Simulation summary

When hexagonal Ba₂CuSe₃ (space group P6̄) is calculated with PBE, the formation energy is -1.06 eV per atom.
We ran rVV10 on tetragonal Be₄SeTe₃ (space group P4̄m2) (remark: doubtful: it includes the strain energy of another functional's geometry) and found that its formation energy is -0.40 eV per atom.
When hexagonal Sn₃Sb₄ (space group P6₃/m) is calculated with PET-OMat-S (machine-learned potential), the formation energy is 0.18 eV per atom.
We ran PBE on hexagonal CrTi₆C₄Si (space group P6̄m2) and found that its formation energy is -0.69 eV per atom.
We ran r2SCAN on TiSi3O8 (space group I-42d) (I-4 order) and found that its formation energy is -3.05 eV per atom.
We ran PBE+D3(BJ) on orthorhombic CdSn₃O₄ (space group Pmm2) and found that its formation energy is -1.21 eV per atom.
We ran BLYP+SOC on hexagonal ZrWN₂ (space group P6̄m2) (remark: doubtful: it includes the strain energy of another functional's geometry) and found that its formation energy is -0.80 eV per atom.
We ran AM05 on layered perovskite LiLaNb₂O₇ (space group I4̄m2) (remark: doubtful: it includes the strain energy of another functional's geometry) and found that its formation energy is -2.98 eV per atom.